{"compound": "bare amorphous InGaZnO4 plus 3.4 HF/nm²", "system": "recoil ejection of F from the surface, single trajectory, F bonded to 1 surface In atom and 0.90 Å lower than the highest atom, given 6.529 eV of kinetic energy along the outward normal, 1.16 nm² supercell, T = 0 K", "method": "r²SCAN molecular dynamics", "remark": "the fragment may still share charge with the slab where its flight was stopped; a learned potential made the glass", "magnetic moment within the F's atomic spheres (at 62.66 fs) [μB]": 0.40, "magnetic moment within the F's atomic spheres (at 76.16 fs) [μB]": 0.44}
{"compound": "initially bare Al(110), then modified (added F: 4.4 per nm²)", "system": "recoil ejection of F from the surface, kick along the outward normal to the F atom, which has 1 F-Al bond to the surface and is outermost, 0.90 nm² cell at 0 K, one trajectory after a recoil of 8.506 eV", "method": "r²SCAN molecular dynamics", "magnetic moment within the F's atomic spheres (at 6.01 fs) [μB]": 0.00, "magnetic moment within the F's atomic spheres (at 13.02 fs) [μB]": 0.00, "magnetic moment within the F's atomic spheres (at 20.02 fs) [μB]": 0.00, "magnetic moment within the F's atomic spheres (at 30.24 fs) [μB]": 0.36, "magnetic moment within the F's atomic spheres (at 42.34 fs) [μB]": 0.44, "magnetic moment within the F's atomic spheres (at 55.81 fs) [μB]": 0.50}